formula  system  functional  remark  result
HfO2 on In-terminated InAs(001)  model's 32 In atoms bonded to four As in the InAs in a stack  PBEsol on HSE06 geometries  atoms' shifts narrowly missed their lab check; one small model of the interface  mean initial-state In 3d core-level shift (CLS), referenced to the average BE inside the InAs 0.00 eV; minimum indium 3d binding energy shift excluding final-state effects, measured from the average line inside the InAs -0.17 eV; highest initial-state In 3d binding-energy shift ΔEB, measured from the mean peak position inside the InAs 0.15 eV
fully strained In₀.₅Al₀.₅As epilayer on In₀.₅Ga₀.₅As(001)  model's 24 In atoms bonded to four As in the In0.5Al0.5As in a stack  PBEsol on HSE06 geometries  atoms' shifts narrowly missed their lab check; one small model of the interface; the alloy is an ordered stand-in; includes this model's interface dipole  mean initial-state In 3d core-level shift (CLS), referenced to the average BE inside the In₀.₅Ga₀.₅As 0.04 eV; minimum indium 3d binding energy shift excluding final-state effects, measured from the average line inside the In₀.₅Ga₀.₅As 0.02 eV; highest initial-state In 3d binding-energy shift ΔEB, measured from the mean peak position inside the In₀.₅Ga₀.₅As 0.04 eV
bilayer of a-HfO₂ on top of a-InGaZn₄O₇  model's 5 In atoms bonded to six O in the amorphous InGaZn4O7 in a stack  PBEsol on HSE06 geometries  atoms' shifts narrowly missed their lab check; one small model of the interface  average initial-state In 3d core-level shift relative to the mean binding energy inside the amorphous InGaZn₄O₇ -0.05 eV; minimum initial-state In 3d core-level shift relative to the mean line inside the amorphous InGaZn₄O₇ -0.40 eV; In 3d ΔBE_max (initial state, vs. a-InGaZn₄O₇ interior mean) 0.23 eV
pseudomorphic In0.5Ga0.5P on GaAs(001)  model's 20 In atoms bonded to four P in the In0.5Ga0.5P in a stack  PBEsol on HSE06 geometries  atoms' shifts narrowly missed their lab check; one small model of the interface; the alloy is an ordered stand-in  mean initial-state In 3d core-level shift (CLS), referenced to the average BE inside the In₀.₅Ga₀.₅P 0.00 eV; minimum indium 3d binding energy shift excluding final-state effects, measured from the average line inside the In₀.₅Ga₀.₅P -0.01 eV; highest initial-state In 3d binding-energy shift ΔEB, measured from the mean peak position inside the In₀.₅Ga₀.₅P 0.01 eV